First-principles data

[DFT (r2SCAN)] CdAsP (space group I212121) (remark: without LO-TO splitting): top optical phonon = 364 cm⁻¹
[DFT (r2SCAN)] CsPbSb (space group P6_3mc, no. 186): lowest optical phonon at the zone centre (negative if imaginary) = 25.52 cm⁻¹, lattice thermal conductivity along the c axis at 300 K = 0.931 W/(m K)
[DFT (r2SCAN)] MgCd3Zn2Se6 (space group P3m1), +0.8% biaxial strain in the (11-20) plane: calculated band gap = 1.3 eV
[HSE06+D3(BJ)] Hf2ZrS2Se2Te2 (space group C2/m, no. 12): energy of formation = -1.5 eV per atom
[MS-B86bl] chalcopyrite zinc tin nitride (space group I-42d, no. 122), P = 7.5 GPa: volume = 13 Å³ per atom
[r2SCAN+D3(BJ)] KNa2LaI6 (space group R3, no. 146), +1.5% (0001) biaxial strain: lowest optical phonon at the zone centre (negative if imaginary) = 32.39 cm⁻¹, mean electronic relative permittivity = 3.279, long-wavelength refractive index (mean over directions) = 1.811, birefringence (extraordinary less ordinary index) = 0.000
[PET-MAD-S 1.6+D3(BJ) (machine-learned potential)] Cd5Hg3S8 (space group P3m1, no. 156): elastic constant C44 = 10.45 GPa, Poisson's ratio (Hill average) = 0.400, longitudinal speed of sound in a polycrystal = 3.660 km/s, transverse speed of sound in a polycrystal = 1.494 km/s, elastic Debye temperature = 171.6 K
[PET-OMat-S (machine-learned potential)] LiScAlBiO6 (space group R3, no. 146), +1.5% [1-100] uniaxial strain: energy relative to the unstrained cell = 1.307 meV/atom, uniaxial stress, positive in tension = 2.450 GPa
[r2SCAN+SOC] CaCd2ZnTe4 (space group R3m, no. 160): hole mass (harmonic mean over directions) = 0.333 m_e
[EAM (force field)] Ti6PdPt (space group Pm-3, no. 200), +1.5% (110) biaxial strain (remark: without LO-TO splitting): top optical phonon = 411 cm⁻¹
[DFT (LDA)] PdPt5 (space group C2/m, no. 12): density of states within about 0.2 eV of the Fermi level = 1.766 states/eV per atom
[hybrid DFT (HSE06)] BaMgZn2 (space group Amm2): density of states within about 0.2 eV of the Fermi level = 0.481 states/eV per atom, mean Fermi velocity = 6.072 10⁵ m/s, shear modulus (Hill average) = 12.82 GPa, Young's modulus (Hill average) = 32.90 GPa, Poisson's ratio (Hill average) = 0.283, longitudinal speed of sound in a polycrystal = 3.136 km/s